r2SCAN meta-GGA run on In-Ga-O in the amorphous phase (In:Ga at. ratio 1:2), O atom (bonded to 3 Ga; 3.84 Å from the defect) at an O vacancy holding two H (charge +2; as one H on metal and a hydroxyl; the missing O was bonded to 2 Ga; nearest metals Ga at 1.8 Å, Ga at 2.0 Å, Ga at 2.7 Å, In at 3.3 Å and In at 3.5 Å) (remark: such values missed their lab check; a learned potential made the glass) finished: oxygen-17 quadrupolar coupling C_Q = 4.80 MHz, ηQ = 0.54
LAK on r2SCAN geometries run on amorphous In-Ga oxide (In:Ga = 2:1), O atom (bonded to 2 In and 1 Ga; 3.21 Å from the defect) at interstitial H (charge -1; as a hydroxyl; nearest metals Ga at 2.3 Å, In at 2.4 Å, In at 2.5 Å, In at 2.7 Å and In at 2.8 Å) (remark: such values missed their lab check; a learned potential made the glass; it may ionize in a larger cell; metals trap two of the electrons, and in HSE06 such forms are almost never as stable as charge +1) finished: oxygen-17 quadrupolar coupling C_Q = -3.36 MHz
LAK on r2SCAN geometries run on amorphous InGaZnO4 (cooled at 3 K/ps), O atom (bonded to 1 In, 1 Ga and 2 Zn; 3.66 Å from the defect) at interstitial H (charge +1; as a hydroxyl; nearest metals In at 2.6 Å, In at 2.6 Å, In at 2.6 Å, Zn at 2.7 Å and Zn at 3.0 Å) (remark: such values missed their lab check; a learned potential made the glass) finished: oxygen-17 quadrupolar coupling C_Q = 2.84 MHz
LAK on r2SCAN geometries run on amorphous indium gallium zinc oxide with an atomic ratio of In:Ga:Zn = 3:1:1, O atom (bonded to 2 In, 1 Ga and 1 Zn; 2.32 Å from the defect) at interstitial H (charge +1; as a hydroxyl; nearest metals In at 2.6 Å, In at 2.6 Å, In at 2.6 Å, Ga at 2.7 Å and In at 2.8 Å) (remark: such values missed their lab check; a learned potential made the glass; includes a lasting rearrangement of the glass) finished: oxygen-17 quadrupolar coupling C_Q = -2.94 MHz
HSE06 on r2SCAN geometries run on In-Zn-O in the amorphous phase (In:Zn at. ratio 5:1), O atom (bonded to 3 In at 2.00 to 2.12 Å), defect-free, melt-quenched sample 6 (remark: such values missed their lab check; a learned potential made the glass) finished: oxygen-17 quadrupolar coupling C_Q = 3.94 MHz
r2SCAN meta-GGA run on amorphous indium gallium zinc oxide with an atomic ratio of In:Ga:Zn = 3:2:1, O atom (bonded to 3 In and 1 Ga at 2.02 to 2.25 Å), defect-free, melt-quenched sample 4 (remark: such values missed their lab check; a learned potential made the glass) finished: oxygen-17 quadrupolar coupling C_Q = -2.31 MHz, ηQ = 0.38
r2SCAN meta-GGA run on amorphous indium gallium zinc oxide with an atomic ratio of In:Ga:Zn = 2:1:3, O atom (bonded to 2 In and 1 Zn; 3.40 Å from the defect) at an O vacancy holding one H (charge -1; as H on metal; the missing O was bonded to 2 In and 2 Zn; nearest metals Zn at 1.8 Å, Zn at 1.9 Å, In at 2.4 Å, In at 3.1 Å and Zn at 3.5 Å) (remark: such values missed their lab check; a learned potential made the glass; the structure isn't a minimum in HSE06; it may ionize in a larger cell; metals trap two of the electrons, and in HSE06 such forms are almost never as stable as charge +1) finished: oxygen-17 quadrupolar coupling C_Q = 5.54 MHz, ηQ = 0.51
r2SCAN meta-GGA run on amorphous indium gallium zinc oxide with an atomic ratio of In:Ga:Zn = 2:3:1, O atom (bonded to 1 In and 2 Ga; 2.78 Å from the defect) at an O vacancy (charge 0; the missing O was bonded to 1 In, 2 Ga and 1 Zn; nearest metals In at 1.6 Å, Ga at 1.7 Å, Ga at 2.3 Å, Zn at 2.8 Å and Ga at 3.4 Å) (remark: such values missed their lab check; a learned potential made the glass) finished: oxygen-17 quadrupolar coupling C_Q = 3.66 MHz, ηQ = 0.52
HSE06 on r2SCAN geometries run on amorphous indium gallium zinc oxide with an atomic ratio of In:Ga:Zn = 1:3:2, O atom (bonded to 2 In, 1 Ga and 1 Zn; 2.82 Å from the defect) at interstitial H (charge +1; as a hydroxyl; nearest metals Zn at 2.3 Å, In at 2.6 Å, Ga at 2.8 Å, Zn at 2.9 Å and Ga at 2.9 Å) (remark: such values missed their lab check; a learned potential made the glass; includes a lasting rearrangement of the glass) finished: oxygen-17 quadrupolar coupling C_Q = 3.17 MHz
r2SCAN meta-GGA run on amorphous indium gallium zinc oxide with an atomic ratio of In:Ga:Zn = 5:1:3, O atom (bonded to 3 In and 1 Ga at 1.87 to 2.47 Å), defect-free, melt-quenched sample 6 (remark: such values missed their lab check; a learned potential made the glass) finished: oxygen-17 quadrupolar coupling C_Q = -2.65 MHz, ηQ = 0.57
LAK on r2SCAN geometries run on amorphous Ga-Zn oxide (Ga:Zn = 2:1), O atom (bonded to 2 Ga and 1 Zn; 3.33 Å from the defect) at interstitial H (charge +1; as a hydroxyl; nearest metals Ga at 2.3 Å, Ga at 2.6 Å, Ga at 2.7 Å, Ga at 3.1 Å and Ga at 3.3 Å) (remark: such values missed their lab check; a learned potential made the glass; includes a lasting rearrangement of the glass) finished: oxygen-17 quadrupolar coupling C_Q = 5.58 MHz
LAK on r2SCAN geometries run on amorphous indium gallium zinc oxide with an atomic ratio of In:Ga:Zn = 1:3:6, O atom (bonded to 1 In and 3 Zn; 3.34 Å from the defect) at an O vacancy (charge 0; the missing O was bonded to 1 Ga and 3 Zn; nearest metals Ga at 1.4 Å, Zn at 1.7 Å, Zn at 1.8 Å, Zn at 2.5 Å and Zn at 3.5 Å) (remark: such values missed their lab check; a learned potential made the glass) finished: oxygen-17 quadrupolar coupling C_Q = 1.06 MHz
r2SCAN meta-GGA run on Ga-Zn-O in the amorphous phase (Ga:Zn at. ratio 1:5), O atom (bonded to 4 Zn; 2.75 Å from the defect) at an O vacancy holding one H (charge -1; as H on metal; the missing O was bonded to 4 Zn; nearest metals Zn at 1.9 Å, Zn at 2.0 Å, Zn at 2.1 Å, Zn at 2.2 Å and Zn at 3.4 Å) (remark: such values missed their lab check; a learned potential made the glass; it may ionize in a larger cell; metals trap two of the electrons, and in HSE06 such forms are almost never as stable as charge +1) finished: oxygen-17 quadrupolar coupling C_Q = 1.66 MHz, ηQ = 0.87
HSE06 on r2SCAN geometries run on Ga-Zn-O in the amorphous phase (Ga:Zn at. ratio 1:1), O atom (bonded to 2 Ga and 1 Zn; 2.68 Å from the defect) at an O vacancy (charge 0; the missing O was bonded to 3 Ga; nearest metals Ga at 1.5 Å, Ga at 1.9 Å, Ga at 2.1 Å, Zn at 3.2 Å and Zn at 3.6 Å) (remark: such values missed their lab check; a learned potential made the glass; includes a lasting rearrangement of the glass) finished: oxygen-17 quadrupolar coupling C_Q = 6.27 MHz
r2SCAN meta-GGA run on amorphous In-Ga oxide (In:Ga = 3:1), O atom (bonded to 2 In and 2 Ga; 2.64 Å from the defect) at an O vacancy (charge +2; the missing O was bonded to 2 In and 2 Ga; nearest metals Ga at 2.2 Å, Ga at 2.3 Å, In at 2.3 Å, In at 2.4 Å and Ga at 3.6 Å) (remark: such values missed their lab check; a learned potential made the glass) finished: oxygen-17 quadrupolar coupling C_Q = 1.12 MHz, ηQ = 0.76
r2SCAN meta-GGA run on non-crystalline Ga2O3, O atom (bonded to 3 Ga; 3.09 Å from the defect) at an O vacancy holding two H (charge 0; as two H on metals; the missing O was bonded to 3 Ga; nearest metals Ga at 1.7 Å, Ga at 2.1 Å, Ga at 2.9 Å, Ga at 3.2 Å and Ga at 3.5 Å) (remark: such values missed their lab check; a learned potential made the glass) finished: oxygen-17 quadrupolar coupling C_Q = 4.22 MHz, ηQ = 0.56